Computed values

Q: What does PBE0 give for CoC$_2$N$_2$S$_2$ [C2/m] (at 0.5 GPa) (remark: doubtful: the run may have ended in a false, metastable or unconverged electronic or spin state)?
A: The net magnetization is 0.1 Bohr magnetons per atom.

Q: What does GLLB-SC give for LiTe [P-1]?
A: The calculated min. direct gap is 0.922 eV.